First-principles data

[HSE06 on r2SCAN geometries] amorphous Ga-Zn mixed oxide with a molar Ga-to-Zn ratio of 2:1, O atom (neighbours Ga at 1.79 Å (which has 4 O), Ga at 1.85 Å (3 O), Zn at 1.95 Å (4 O); 2.83 Å from the defect) at an O vacancy holding one H (charge 0; as H on metal; the missing O was bonded to 2 Ga and 1 Zn; nearest metals Ga at 1.8 Å, Ga at 2.1 Å, Zn at 2.4 Å, Ga at 3.6 Å and Ga at 3.6 Å) (remark: not checked against measurements; a learned potential made the glass; it may ionize in a larger cell; this form is never the stable one in HSE06): isotropic ¹⁷O hyperfine coupling = -70.0 MHz, principal ¹⁷O hyperfine value (smallest in size) = -61.6 MHz, principal ¹⁷O hyperfine value (middle in size) = -61.8 MHz, principal ¹⁷O hyperfine value (largest in size) = -86.5 MHz
[transition-state theory on rev-vdW-DF2//r2SCAN+rVV10] clean W(110) surface, reaction HfCp(OMe)3 → C8H13HfO3* + H* (by C-H scission; HfCp(OMe)3 = (cyclopentadienyl)trimethoxohafnium) at a full inhibitor layer of acetylacetone (enol) (bound by Hacac → C5H7O2* + ½ H2; 2.7 per nm²), less one molecule per cell,, cell footprint 1.48 nm², gas pressure set to 10 Pa (remark: not checked against measurements; from a constrained structure, not a true saddle; with estimated vibrations): Arrhenius activation energy of the reaction from the adsorbed state (250 °C) = 1.02 eV, log10 of the rate constant of the reaction from the adsorbed state in s⁻¹ (250 °C) = 3.3, log10 of the reaction probability per collision (250 °C) = -1.6
[HSE06 on r2SCAN geometries] amorphous In-Zn mixed oxide with a molar In-to-Zn ratio of 5:1, In atom (bonded to 6 O; 3.40 Å from the defect) at interstitial H (charge -1; as a hydroxyl; nearest metals In at 2.5 Å, In at 2.6 Å, In at 2.6 Å, In at 2.7 Å and In at 3.0 Å) (remark: such values missed their lab check, which had only other elements; a learned potential made the glass; it may ionize in a larger cell; metals trap two of the electrons, and in HSE06 such forms are almost never as stable as charge +1; includes a lasting rearrangement of the glass): quadrupole coupling C_Q of ¹¹⁵In = 232 MHz
[ωB97X-D3(BJ)] the gas-phase silylation ScCl3 + SiH4 → Sc(SiH3)Cl2 + HCl: activation entropy at 298 K and 1 bar (from separated reactants, singlet path) = -120.2 J/(mol K), zero-point contribution to the activation enthalpy (from separated reactants, singlet path) = -3.1 kJ/mol
[ωB97M-V//ωB97X-D3(BJ)] the gas-phase dissociation Rh(CO)(CNMe)⁻ → Rh(CO)⁻ + CNMe, CNMe: methyl isocyanide (remark: not checked against measurements; unsure, as CCSD(T) disagrees): dissociation energy at 0 K = 1.82 eV
[HSE06 ΔSCF on r2SCAN+rVV10 geometries] amorphous InGaZnO4 with 6.9 OH per nm², surface Ga atom (bonded to 5 O; 4.4 Å below the adsorbate-free surface's top heavy atom) beside intact adsorbed BCl3, coverage 0.86 per nm² (remark: its lab check passed, but had no case like this; one small patch, and a learned potential made the glass; the surface is metastable, as it has a lower form; its calibration, in a metal, may not carry over; a bond of the surface opens): core-level Ga 2p3/2 binding energy (from the vacuum level of the adsorbate-free surface, calibrated to one measured line) = 1122.08 eV
[DFT-r2SCAN] wurtzite AlN co-doped with Zn (16.7% of cation sites) and Hf (16.7% of cation sites), (0001) thin film under +2% biaxial strain, one quasirandom Al32Zn8Hf8N48 supercell, monodomain state (remark: not checked against measurements): piezoelectric constant e33 = 2.63 C/m², piezoelectric constant e31 = -0.50 C/m², piezoelectric constant e15 = -0.15 C/m², piezoelectric constant e31,f of a clamped film = -1.90 C/m²
[rev-vdW-DF2] NH2NH adsorbed on the (0001) face of ruthenium with an existing adlayer of 1.3 EtCp/nm², surface cell area 1.59 nm² (remark: this method missed its lab check on clean surfaces; the clean surface's cell may differ in width): change in adsorption energy from the clean surface (positive if weaker) = 0.23 eV
[HSE06 on r2SCAN geometries] amorphous indium gallium zinc oxide with an atomic ratio of In:Ga:Zn = 3:1:2, Zn atom (bonded to 4 O; to 5 O without the defect; 3.70 Å from the defect) at an O vacancy holding one H (charge -1; as H on metal; the missing O was bonded to 3 In and 1 Zn; nearest metals In at 1.7 Å, In at 2.1 Å, In at 2.5 Å, In at 2.7 Å and Zn at 3.7 Å) (remark: such values missed their lab check; a learned potential made the glass; it may ionize in a larger cell; metals trap two of the electrons, and in HSE06 such forms are almost never as stable as charge +1): quadrupole coupling C_Q of ⁶⁷Zn = -16.9 MHz
[harmonic transition-state theory on RPBE//rev-vdW-DF2] surface reaction SiCl2CH2CHCH2(a) → CH2CHCH2(a) + SiCl2(a) over Ni-terminated Ni2Si(100) (δ phase, axes b < a < c): log10 of the forward rate constant in s⁻¹ (200 °C) = 1.8, log10 of the forward rate constant in s⁻¹ (300 °C) = 3.7, log10 of the forward rate constant in s⁻¹ (400 °C) = 5.0, log10 of the backward rate constant in s⁻¹ (300 °C, per site at unit coverages) = 5.1
[r2SCAN + one-dimensional multiphonon theory with HSE06 coupling] GaN, potassium substituting for gallium, net magnetization 2 μB (q = 0), 1 μB (q = -1) (remark: the spin is unsure; from an extrapolated curve; other routes probably dominate; such values missed their lab check badly, and real capture can be far faster): direct multiphonon capture cross-section at 300 K (hole capture at charge -1) = 1.6e-15 cm²
[r2SCAN on r2SCAN+rVV10 geometries] OH-terminated m-HfO2(-111) (terminal OH: 2.3 nm⁻², bridging OH: 2.3 nm⁻²), surface O atom (bonded to 3 Hf, and to Si of the adsorbate; 1.1 Å below the adsorbate-free surface's top heavy atom) beside the adsorbed product of the step O-H* + Si2Cl6 → O-Si(SiCl3)Cl2* + HCl (SiCl3 = trichlorosilyl), adsorbate coverage of 0.76 per nm² (remark: the product may have lower forms): Bader charge of O (ground state) = -1.50 e, Bader charge of O (with the core hole, counting its charge) = -0.91 e
[DFT-r2SCAN] Al in Fm-3m, cubic, freestanding (100) thin film (t = 1.2 nm), 6 atomic layers thick, [011] transport at 300 K, states projected onto atom-centered spheres: share of the ballistic conductance (layer 1 from the top) = 18.7 %, share of the ballistic conductance (layer 2 from the top) = 14.8 %, share of the ballistic conductance (layer 3 from the top) = 16.4 %
[DFT-r2SCAN] interstitial H in amorphous In-Ga-Zn-O with an In:Ga:Zn atomic ratio of 3:1:1, defect charge -1, H bridging Zn and In at 1.57 and 1.98 Å respectively, H to nearest O 2.42 Å (remark: a learned potential made the glass; this method's wavenumbers just missed their lab check): highest harmonic wavenumber of H = 1782 cm-1, Bader charge of H = -0.43 e
[PBEsol (partly with r2SCAN force constants) + T-matrix and Boltzmann transport] diamond-cubic Ge in Fd-3m, S on Ge's site, charge +1, 1 unpaired electron, no free-carrier scattering, 1e20 defects/cm³ (remark: the same calculation in r2SCAN missed its lab check on dopants that give free carriers; leaves out scattering by the defect's spin or reorientation; from a small supercell, whose images affect the defect strongly; the host's gap nearly or wholly closes in this functional; sensitive to a small gap between the defect's levels): mean phonon-defect scattering rate from the mass change alone (0.5 THz) = 0.0043 ns⁻¹, mean phonon-defect scattering rate from the mass change alone (1 THz) = 0.074 ns⁻¹, mean phonon-defect scattering rate from the mass change alone (1.5 THz) = 0.54 ns⁻¹, mean phonon-defect scattering rate from the mass change alone (2 THz) = 3.6 ns⁻¹, mean phonon-defect scattering rate from the mass change alone (3 THz) = 16 ns⁻¹, mean phonon-defect scattering rate from the mass change alone (4 THz) = 3.3 ns⁻¹
[r2SCAN+rVV10] Gd-substituted wurtzite GaN (16.7% cation-site substitution), (0001) film, -2% biaxial strain, one Ga40Gd8N48 SQS, lowest-barrier unconstrained switching path found, 48 f.u. (remark: not checked against measurements): switching barrier = 96.9 meV per formula unit
[harmonic transition-state theory on optB88-vdW//rev-vdW-DF2] the reaction CH3C(O)CH2O* → CH2C(O)CH2O* + H* on Cu(111) (remark: the same calculation in rev-vdW-DF2 missed its lab check on barriers): log10 of the forward rate constant in s⁻¹ (200 °C) = 0.8, log10 of the forward rate constant in s⁻¹ (300 °C) = 2.7, log10 of the forward rate constant in s⁻¹ (400 °C) = 4.1, log10 of the backward rate constant in s⁻¹ (300 °C, per site at unit coverages) = 7.7
[rev-vdW-DF2] adsorbed ZnCl2 on Co(0001) (remark: this method missed its lab check on binding energies; some starts fell apart, so it may be short-lived): harmonic free energy of adsorption at 10 Pa (200 °C) = -0.44 eV, harmonic free energy of adsorption at 10 Pa (300 °C) = -0.22 eV, harmonic free energy of adsorption at 10 Pa (400 °C) = 0.00 eV
[rev-vdW-DF2 on r2SCAN+rVV10 geometries] organosilicate glass (SiCOH) with one methyl group to three Si (modelled as Si30C10O55H30), reaction Si-CH3 + NH3 → Si-NH2 + CH4 of one molecule with one Si-CH3 bond, at one 1.83 Å bond picked for a low product, with the attacked Si bonded to 3 O and 1 C, and the leaving C to 3 H and 1 Si at angles of 109°, 112° and 113° to the bond (remark: not checked against measurements; the glass is a bond-switching model): energy of the molecule beside the bond before it reacts (relative to the free gas and the empty glass) = -0.03 eV
[scalar-relativistic ωB97M-V] an isolated pair of neutral K and W atoms, lowest electronic state found, relative to the separate atoms (remark: not checked against measurements): interaction energy (0.7 Å apart) = 608.1 eV, interaction energy (0.8 Å apart) = 367.5 eV, interaction energy (0.9 Å apart) = 227.4 eV
[PBEsol + Landauer transport] the bcc Mo(110) / Mo-terminated A15 Mo3Si(001) junction, listed from the bottom up, matched at 20:6 surface cells, strained by up to 2%, each crystal's close-packed rows turned from the last one's by 10° (remark: the same calculation in r2SCAN missed its lab check on sharp joins of pure metals; an idealized interface; may not be converged): specific resistance = 1.40 fΩ m², mean electron reflection probability (incident from the lower Mo) = 65.6 %, mean electron reflection probability (incident from the upper Mo3Si) = 48.5 %, Landauer conductance per area = 0.4086 ×10¹⁵ S/m²
[ωB97X-D3(BJ)] gaseous La(OH)⁺, doublet, cation of: hydroxolanthanum: La-O distance = 2.071 Å
[ωB97M-V//ωB97X-D3(BJ)] gaseous Mo(PhEt)(CO)⁻, anion of: carbonyl(ethylbenzene)molybdenum: ground-state spin multiplicity = 2
[rev-vdW-DF2] dissociation of adsorbed cyclo[C(CH2CH3)CH2CH2CH2CHCH] into cyclo[C(CH2CH3)CH2CH2CHCHCH]* and H* on Mo(321) (remark: not checked against measurements): reaction energy (each species adsorbed separately) = -0.46 eV
[DFT-HSE06] oxygen interstitial close to the SiO2/Si3N4 interface, 2.9 Å inside a-Si3N4 from interface 1, Si coordination number 2 (q = +1) and 2 (q = -2) (remark: one site in one model; the glass itself may hold the carrier; includes a wider rearrangement of the stack; this method missed its lab check): vertical level above valence band of amorphous Si3N4 (charge +1 to 0) = 1.57 eV, relaxation energy after the vertical transition (charge +1 to 0) = 1.09 eV, mass-weighted displacement ΔQ between the charge states (+1/0) = 1.5 amu^½ Å
[r2SCAN ΔSCF on r2SCAN+rVV10 geometries] F–Si(100)(2×1) with one Si–F bond per dimer atom, Cl atom (in CH3AlCl; bonded to Al) of reacted AlMe2Cl (split into CH3AlClF (with F from the slab, on F) and CH3 (on Si)), adsorbate coverage of 0.85 per nm² (remark: its lab check passed, but had no case like this; other products may be lower): core-level Cl 2p3/2 binding energy (from the vacuum level of the adsorbate-free surface, calibrated to one measured line) = 204.94 eV
[PBEsol at r2SCAN's lattice] 4H-SiC, oxygen–oxygen defect pair (O_i–O_C), 4H structure, net charge 0, near-Cs geometry, strictly C1: mean distance from O to 2 Si neighbours (for the other of the defect's two O) = 1.626 Å, mean distance from O to 2 Si neighbours (for one of the defect's two O) = 1.627 Å
[ωB97M-V//r2SCAN+rVV10] bare bixbyite Y2O3(111), reaction Y* + TaCl5(g) → [1 Ta in Y's place, with 2 Cl adsorbed]* + YCl3(g) at a top Y atom (originally bonded to 5 O), 1.94 nm² cell (remark: not checked against measurements): reaction energy of the conversion = -5.33 eV
[r2SCAN+rVV10] OH-terminated amorphous SiO2 (4.1 OH nm⁻²), C atom (in CH3; bonded to 3 H, and to Si of the surface) of reacted AlMe2(OiPr) (split into C4H10AlO (on O) and CH3 (on Si)), adsorbate coverage of 0.69 per nm² (remark: one small patch, and a learned potential made the glass; the surface is metastable, as it has a lower form; other products may be lower): shortest bond length C-H = 1.09 Å, longest bond length C-H = 1.10 Å, bond length C-Si (to the surface) = 1.85 Å, height above the adsorbate-free surface's top heavy atom = -2.0 Å
[r2SCAN+rVV10] free-standing (100) slab of nonpolar orthorhombic (Pbcn) ZrO2 with 6 cation layers, indexed with a = 5.0 Å, b = 5.6 Å, c = 5.2 Å, coverage of 2 H2O per 29 Å² on each surface (remark: not checked against measurements; the Pbcn crystal isn't quite a minimum): polar displacement of the cations relative to the anions in the film's middle (in-plane magnitude) = 0.091 Å, polar displacement of the cations relative to the anions in the film's middle (out-of-plane magnitude) = 0.000 Å
[ωB97M-V/SMD//B3LYP-D4] splitting of the germanium–hydrogen bond of Ge(SiH3)3–H (a cluster mimicking SiGe) by the OH⁻ anion in water, with 3 extra water molecules treated explicitly, 1 mol L⁻¹ etchant, direct pathway involving no adduct (remark: this method missed its lab check): Gibbs energy of the reactant complex relative to the separated reactants (25 °C) = 34.5 kJ/mol, Gibbs energy of the transition state relative to the separated reactants (2 Ge-O bonds form, Ge-H breaks and H transfer, 25 °C) = 125.5 kJ/mol, Gibbs energy of the product complex relative to the separated reactants (25 °C) = 30.9 kJ/mol
[PBE0-D3(BJ)//ωB97X-D3(BJ)] gaseous Sc(SH), name: (sulfanyl)scandium (remark: not checked against measurements; a ground state's spin is unsure): vertical ionization energy = 6.25 eV, adiabatic ionization energy = 6.25 eV, vertical electron affinity = 0.97 eV, adiabatic electron affinity = 1.05 eV